Compound & System & Method & Remark & Ionization energy [eV] \\
\hline
gallium monotelluride & two-dimensional crystal, -1.2% in-plane biaxial strain & LDA & - & 5.47 \\
AlI3 & sheet, +2% biaxial strain in its plane & PBEsol & - & 6.35 \\
AuBr & sheet, +6% uniaxial strain in its plane, at right angles to a shortest lattice vector, other dimensions held & TPSS & - & 5.45 \\
ZnSnTe$_2$ & two-dimensional crystal, +1.5% in-plane biaxial strain & HSE06@PBE & doubtful & 5.95 \\